Calculated properties

Calculations on single Pb atom on unsupported 1H-phase MoTe₂ monolayer with one Mo atom removed with rev-vdW-DF2 on r²SCAN+rVV10 geometries (remark: the same calculation in r2SCAN+rVV10 missed its lab check) yield a binding energy (at its deepest site, against the free atom, positive if bound) of 3.23 eV, an energy relative to the free atom (at the transition state for passing through) of -1.63 eV, an energy relative to an adatom on the pristine sheet (at its deepest site) of -2.09 eV and an energy relative to an adatom on the pristine sheet (at the transition state for passing through) of -0.49 eV.